DFT results

HfZrSnO6 [I4mm] / PBEsol / V/N: 11 Å³ per atom